Calculations on YAgCuPb (F-43m) with PBEsol yield a calculated bandgap energy of 0.00 eV. With r2SCAN0, we obtain for Ga4AlBAs6 (P3m1) a calculated bandgap energy of 1.53 eV. With BEEF-vdW, we obtain for Pb2Sn2CdS5 (R3m) a calculated bandgap energy of 0.30 eV. Calculations on Zn2Ag9Fe (#123) with PBEsol+DMFT yield a calculated bandgap energy of 0.00 eV. With PBEsol, we obtain for IrWO4 (#65) (+0.5% (100) biaxial strain) a calculated bandgap energy of 0.00 eV. With GW (G₀W₀@r2SCAN), we obtain for β-tin monosulfide (#63) a calculated bandgap energy of 0.79 eV. As measured, SnS (Pnma) has a band gap of 1.09 eV. With SCAN, we obtain for LaZn2 (#227) (cell parameters taken from Zn2Gd) a calculated bandgap energy of 0.00 eV. With LDA, we obtain for ScNbRuIn (P4mm) (+1.6% uniaxial strain along [100]) a calculated bandgap energy of 0.00 eV. With optB88-vdW, we obtain for bismuth(III) sulfide (#56) (+2.4% (001) biaxial strain) a calculated bandgap energy of 1.66 eV. In experiments on unstrained Bi2S3 (orthorhombic, Pnma), the band gap is 1.3 eV. With r²SCAN, we obtain for Ga2La (#191) (under uniaxial strain of +2% in the [1-100] direction, other dimensions fixed) a calculated bandgap energy of 0.00 eV. Experimentally, unstrained Ga2La (P6/mmm) has a band gap of 0 eV (a metal, no gap). With HSE12s+SOC, we obtain for SnNb2S6 (#12) a calculated bandgap energy of 0.00 eV. Calculations on AgGdS2 (#166) with r²SCAN yield a calculated bandgap energy of 2.07 eV.